Calculated properties

wurtzite InN, substitutional Zn impurity at the In site (Zn<sub>In</sub>), q = -1
functional: HSE06 hybrid DFT
distance from Zn to N (the 4 nearest N): 2.10 Å
stretching force constant between Zn and N (the 4 nearest N): 2.9 eV/Å²

monoclinic HfO<sub>2</sub>, La–H defect pair (La<sub>Hf</sub>–H<sub>i</sub>), net magnetization 1 μB (q = +1), 0 μB (q = 0), metastable geometry for q = 0
functional: HSE06 hybrid DFT
remark: such energies were too low in their lab check
vertical emission energy if radiative (electron capture at charge +1): 3.60 eV

electron-induced cleavage of a free Ga(CF<sub>3</sub>)<sub>3</sub> molecule into neutral Ga(CF<sub>3</sub>)<sub>2</sub>, the CF<sub>3</sub>⁺ fragment ion and 2 outgoing electrons
functional: PBE0-D3(BJ)//ωB97X-D3(BJ)
remark: not checked against measurements
thermochemical threshold energy at 0 K: 11.85 eV

zincblende InAs in F-43m, substitutional Si impurity at the In site (Si<sub>In</sub>), 1E20 defects/cc, defect charge +1, free-carrier scattering off
functional: PBEsol (partly with r2SCAN force constants) + T-matrix and Boltzmann transport
remark: the same calculation in r2SCAN missed its lab check on dopants that give free carriers; the defect's scattering is probably a little low; the host's gap nearly or wholly closes in this functional
lattice thermal conductivity at 300 K (free paths limited by boundaries to 20 nm): 2.65 W/(m K)
lattice thermal conductivity at 300 K (free paths limited by boundaries to 100 nm): 5.22 W/(m K)
lattice thermal conductivity at 300 K (free paths limited by boundaries to 1000 nm): 9.87 W/(m K)

amorphous 1:4:1 indium-gallium-zinc oxide, Ga atom (bonded to 4 O at 1.82 to 1.95 Å), quenched structure 1, no defects
functional: r2SCAN with semicore states
remark: such values missed their lab check; a learned potential made the glass
quadrupole coupling C_Q of ⁷¹Ga: 15.9 MHz

pristine Ru(0001), reaction [C4H10O3P]* + HfI4 → I* + [C4H10O3P]HfI3* at a full inhibitor layer of butylphosphonic acid (bound by BuPO3H2 → PC4H10O3* + ½ H2; 5.7 per nm²), less one molecule per cell,, lateral cell area 1.57 nm², under 10 Pa of gas
functional: transition-state theory on r2SCAN+rVV10
remark: not checked against measurements; a chelated product may be lower; from a constrained structure, not a true saddle; includes a rearrangement of the surface; the reference layer relaxed to a lower form; the top may be a constrained point on the way into the layer; with estimated vibrations
log10 of the net rate per site in s⁻¹, ignoring competing reactions (150 °C): -12.9
log10 of the net rate per site in s⁻¹, ignoring competing reactions (250 °C): -10.6
log10 of the net rate per site in s⁻¹, ignoring competing reactions (350 °C): -9.0

amorphous 1:2:1 indium-gallium-zinc oxide, nearest metal to an H on metal at interstitial H (charge -1)
functional: r2SCAN meta-GGA
remark: such values missed their lab check; a learned potential made the glass; most sites include a lasting rearrangement of the glass; most sites probably have a lower form
size of the quadrupole coupling C_Q of ⁷¹Ga (highest of 5 sites where that is Ga): 26.8 MHz
scatter (1σ) of the size of the quadrupole coupling C_Q of ⁷¹Ga (over 5 sites where that is Ga): 6.9 MHz

silicon on W sites in the tetragonal WSi<sub>2</sub>(110) / Ta-terminated WC-type TaN(0001) coincidence interface, one antisite in an interface area of 0.71 nm², surface-cell ratio 4:9, relative rotation 0.2°, mismatch accommodated in TaN (3.1%, 2.3%)
functional: r2SCAN meta-GGA
remark: this method missed its lab check; an idealized interface, with no sites tried inside the TaN; the host has moments that may be an artifact; the conductor would break within itself first
Rice-Wang change in the work of separation per antisite atom (negative if embrittling) (antisite atom on the TaN fracture surface): -1.39 eV
change in the work of separation per area (antisite atom on the TaN fracture surface): -0.31 J/m²

α-Al2O3 in R-3c, interstitial P, charge +3, no free-carrier scattering, 1e20 defects/cm³, averaged over directions
functional: PBEsol (partly with r2SCAN force constants) + T-matrix and Boltzmann transport
remark: the same calculation in r2SCAN missed its lab check on dopants that give free carriers; the defect's scattering is probably a little low
reduction of the lattice thermal conductivity at 300 K: 30 %
added thermal resistivity at 300 K: 12 m K/kW

amorphous TiO<sub>2</sub> with 4.1 OH/nm², reaction O-H* + Hf(NMe2)4 → O-Hf(NMe2)3* + HNMe2 (Hf(NMe2)4 = tetrakis(dimethylamido)hafnium) at a full inhibitor layer of 3-hexyne (bound by hexyne + H* → C6H11*; 2.7 per nm²), less one molecule per cell,, A = 1.46 nm² per cell
functional: optB88-vdW//r2SCAN+rVV10
remark: not checked against measurements; one patch of a glass that a learned potential made
reaction energy (from the separated reactants to the adsorbed products): -2.71 eV

amorphous SiO2, reaction Si-O + H2S → Si-SH + H-O of one molecule with one Si-O bond, at one 1.62 Å bond picked as typical, with the attacked Si bonded to 4 O, and the leaving O to 2 Si at an angle of 128° to the bond, before the molecule comes
functional: r2SCAN+rVV10
remark: a learned potential made the glass
Bader charge of the attacked Si: 3.27 e
Bader charge of the leaving O: -1.63 e

single Cr atom on free-standing monolayer 1H-MoSe<sub>2</sub> with a V_MoSe6 vacancy complex (one Mo and its six Se neighbours missing)
functional: RPBE on r2SCAN+rVV10 geometries
remark: the same calculation in r2SCAN+rVV10 missed its lab check; the empty opening is metastable; a lower state that displaces an atom of the sheet isn't counted
binding energy (at its deepest site, against the free atom, positive if bound): 4.33 eV
energy relative to an adatom on the pristine sheet (at its deepest site): -3.68 eV

α-quartz GeO<sub>2</sub> in P3<sub>1</sub>21, vacancy on the Ge sublattice (V<sub>Ge</sub>), q = -4
functional: r2SCAN meta-GGA
remark: such values missed their lab check; an unsure alignment
initial-state O 1s binding-energy shift from the perfect crystal (one atom 4.7 Å from the defect's centre): -2.60 eV
initial-state O 1s binding-energy shift from the perfect crystal (one atom 4.8 Å from the defect's centre, the lower in value of 2 sorts there): -2.67 eV
initial-state O 1s binding-energy shift from the perfect crystal (one atom 4.8 Å from the defect's centre, the higher in value of 2 sorts there): -2.38 eV
initial-state O 1s binding-energy shift from the perfect crystal (one atom 6.1 Å from the defect's centre, the lower in value of 2 sorts there): -2.57 eV
initial-state O 1s binding-energy shift from the perfect crystal (one atom 6.1 Å from the defect's centre, the higher in value of 2 sorts there): -2.50 eV

unsupported 6-cation-layer ZrO<sub>2</sub> (001) slab cleaved from the tetragonal P42/nmc phase, indexed in a 3.6 × 3.6 × 5.2 Å basis, double-sided H<sub>2</sub>O adsorption, 4 per side per 26 Å² cell
functional: r2SCAN+rVV10
remark: not checked against measurements; it may have no barrier to the lower form; only metastable
change from the bulk in the spacing between cation layers 1 and 2 (counted from the surface, mean of both faces): -0.3 %
change from the bulk in the spacing between cation layers 2 and 3 (counted from the surface, mean of both faces): -0.1 %
change from the bulk in the spacing between cation layers 3 and 4 (counted from the surface, mean of both faces): -0.1 %

the aqueous cleavage of the Si-O bond of SiH2(OH)-OSiH3 (a cluster model of hydrogen silsesquioxane) by acid hydrolysis with H3O⁺, 3 further explicit waters, etchant at 1 mol/L, associative path
functional: r2SCAN-D4/SMD//B3LYP-D4
remark: this method missed its lab check; in ωB97M-V/SMD it lies below a neighboring minimum, so is no barrier from that side; probably too high, as the hydronium must stay beside the bond
Gibbs energy of the first transition state relative to the separated reactants (Si-O forms and H transfer, 25 °C): 74.5 kJ/mol
Gibbs energy of the second transition state relative to the separated reactants (Si-O breaks and H transfer, 25 °C): 70.8 kJ/mol

Zn(C<sub>2</sub>H<sub>5</sub>)F* dissociation to Zn(C<sub>2</sub>H<sub>5</sub>)* + F* at the (110) surface of tungsten
functional: rev-vdW-DF2
remark: this method puts whole depositions too far uphill; an adsorbate has partly split
reaction energy (each species adsorbed separately): -0.17 eV